First-principles data

[DFT-r2SCAN] Zn2SnSiAs4 in I-4, #82: shear modulus of elasticity = 41 GPa, Young's modulus = 102 GPa
[DFT-r2SCAN] Ce3Ga in Pm-3m: V/N = 26.0 Å³/atom
[DFT-r2SCAN] MgCuSb in Pnma: net magnetization = 0.00 μB/atom
[a fit to the RPA's screening (on r2SCAN's bands)] beta-calcium pentafluoroaluminate: inverse screening length = 1.47 Å⁻¹
[DFT-r2SCAN] hausmannite (manganese(II,III) oxide): net magnetization = 0.00 μB/atom [experimental value: saturation moment per atom = 0.264 μB (body-centred tetragonal)]
[DFT-r2SCAN] GdCu4In in F-43m, #216: shear modulus of elasticity = 55 GPa, Young's modulus = 141 GPa
[DFT-r2SCAN] Tl2MnSnTe4(110) slab in I-42m, #121 (remark: may be polar): surface energy = 0.36 J/m^2
[DFT-HSE06] LaAgZnAs2 in P3m1: κ_L along the highest-κ_L direction (BTE, HSE06, 300 K) = 2.26 W/(m·K)